{"formula": "MgHg4S5", "sg": "Cm", "xc": "DFT (PBE)", "lattice constant a [Å]": 7.284, "b-axis length [Å]": 4.205, "cell parameter along the c axis [Å]": 17.28}
{"formula": "Ge", "xc": "GFN1-xTB (tight binding)", "average DOS within approximately ±0.4 eV of the Fermi level [states/eV per atom]": 0.060, "Hill-averaged shear modulus G_H [GPa]": 33.24, "Young's modulus E in the Hill approximation [GPa]": 86.00, "elastic modulus C11 [GPa]": 104.4, "elastic modulus C12 [GPa]": 51.98, "elastic modulus C44 [GPa]": 38.97, "lab value": "shear modulus = 54.8 GPa, Young's modulus = 133 GPa (single crystal, 298 K, whisker, along its axis), C11 = 128.9 GPa (cubic, single crystal), C12 = 48.26 GPa (diamond, single crystal, 298 K), C44 = 68 GPa (diamond, 300 K)"}
{"formula": "TaV2MoO6", "sg": "R3", "xc": "DFT (PBEsol)", "remark": "doubtful: the cell and its end members may not have kept one structure", "mixing enthalpy with respect to R3 V3MoO6 and R3 Ta3MoO6 [meV per atom]": -18.48}
{"formula": "Ni4MgMnSn2", "sg": "No. 123", "xc": "DFT (PBEsol)", "net magnetization [μB per atom]": 0.50}
{"formula": "InGa5Al2Se8", "sg": "No. 156", "xc": "PBE+D3(BJ)", "lattice constant a [Å]": 3.795, "cell parameter along the c axis [Å]": 32.25}
{"formula": "HfTi4N5", "sg": "No. 166", "xc": "DFT (PBE)", "average DOS within approximately ±0.4 eV of the Fermi level [states/eV per atom]": 0.399}
{"formula": "Hf5Zr", "sg": "P-6m2", "case": "Sc substituting for Hf (site 2 of 3), 1 in 20", "xc": "DFT (PBEsol)", "average DOS within approximately ±0.4 eV of the Fermi level [states/eV per atom]": 0.886}
{"formula": "15R-ZnS", "sg": "No. 160", "case": "(11-20) slab, 3.8 Å thick film", "xc": "PBE+D3(BJ)", "E_vac − E_VBM [eV]": 6.07, "lab value": "ZnS (phase not stated): ionisation energy = 7.5 eV"}
{"formula": "CoNiB2", "sg": "Amm2", "case": "(010) surface, 5.7 Å film", "xc": "DFT (PBEsol)", "nearest-neighbor distance averaged over all atoms [Å]": 1.903, "separation of the film's two opposite outermost atomic planes [Å]": 4.176, "smallest interatomic separation [Å]": 1.747}
{"formula": "Hf2Au", "case": "slab cut parallel to the (110) plane, approximately 9 Å thick", "xc": "DFT (PBE)", "average DOS within approximately ±0.2 eV of the Fermi level [states/eV per atom]": 1.329}
{"formula": "Sn2Pb2Si4C5Ge3", "sg": "No. 6", "xc": "r2SCAN meta-GGA", "heat of formation [eV/atom]": 0.56}
{"formula": "Al5InN6", "sg": "No. 157", "xc": "HSE06+D3(BJ)", "calculated energy gap [eV]": 4.37}
{"formula": "TiTaC", "sg": "No. 74", "case": "(110) slab, 4.3 Å thick film", "xc": "DFT (PBE)", "remark": "doubtful: it includes the strain energy of another functional's geometry", "E_surf [J m⁻²]": 2.08}
{"formula": "LiNO2", "sg": "No. 44", "xc": "revTPSS", "calculated energy gap [eV]": 2.42}
{"formula": "hexagonal Y2O3", "sg": "No. 164", "case": "(0001) slab, 11.8 Å thick film", "xc": "r2SCAN meta-GGA", "E_vac − E_CBM [eV]": 1.91, "lab value": "Y2O3 (Ia-3): electron affinity = 1.84 eV"}
{"formula": "W2MoTe2SSe3", "case": "sheet", "xc": "PET-OMAD-S (machine-learned potential)", "ΔE_mix vs. isostructural 2D W2MoS3Se3 and 2D W2MoTe3Se3 [meV per atom]": -2.121}